* Rb4Np3PuO12 in #12: r2SCAN+U average volume per atom 16.2 Å³/atom
* BaSrRhP in #38: r2SCAN+rVV10 CIE L* 74, redness (a*) 3, CIELAB b* 6, CIELAB chroma C* 6
* CuFeIrO6 in #15: r2SCAN+U main component V_zz of the EFG tensor at Cu -16.1 ×10²¹ V/m², EFG asymmetry parameter η at the Cu site 0.81, unsigned quadrupole coupling constant (QCC) of Cu 85.8 MHz, highest nuclear quadrupole resonance frequency of copper 47.3 MHz, main component V_zz of the EFG tensor at Fe 1.18 ×10²¹ V/m², EFG asymmetry parameter η at the Fe site 0.41
* IrCl4F6 in #14: r2SCAN+rVV10 Fermi-level DOS projected onto Ir 5d orbitals (per eV per Ir atom) 1.25, Fermi-level DOS projected onto Cl 3p orbitals (per eV per Cl atom) 0.28, Fermi-level DOS projected onto F 2p orbitals (per eV per F atom) 0.16
* La3ScSi2 in #71: r2SCAN average Bader volume of La 26.9 Å3, average Bader volume of Sc 16.5 Å3, average Bader volume of Si 35.2 Å3
* potassium iodide (KI) in #225: r2SCAN+rVV10 shortest K–I bond length 3.50 Å
* EuIF in P4/nmm: r2SCAN+U mean Eu spin magnetic moment including the spin polarization it induces 6.98 μB
* Sr2Pt4In3Bi in #115: r2SCAN average partial charge on strontium by Bader partitioning 1.47 e, average partial charge on platinum by Bader partitioning -1.21 e, average partial charge on indium by Bader partitioning 0.55 e, average partial charge on bismuth by Bader partitioning 0.27 e
* TlHg5Br11 in #12: r2SCAN+rVV10 main component V_zz of the EFG tensor at Tl -10.9 ×10²¹ V/m², EFG asymmetry parameter η at the Tl site 0.40
* Sc3Cu4Ga4 in Immm: r2SCAN C_abs/V of a small sphere in water (400–700 nm) 20 μm²/μm³, C_abs/V of a small sphere in water (700–1350 nm) 6.4 μm²/μm³
* Co2(PO4)Cl in #15: r2SCAN+U magnetization M 0.00 μB per atom
* Na3ScNp2Se6 in #12, Np-237 Moessbauer spectrometry: r2SCAN+rVV10 Np isomer shift relative to NpAl2 21 mm/s